Calculated properties

According to G0W0@ωB97X-D3(BJ)//ωB97X-D3(BJ), gaseous P(NCO)3 (name: tris(isocyanato)phosphine) (remark: not checked against measurements) has an ionization energy of occupied level 10, counted from the highest, degenerate levels grouped of 23.9 eV, an ionization energy of occupied level 11, counted from the highest, degenerate levels grouped of 29.7 eV, an ionization energy of occupied level 12, counted from the highest, degenerate levels grouped of 30.5 eV and an ionization energy of occupied level 13, counted from the highest, degenerate levels grouped of 34.8 eV.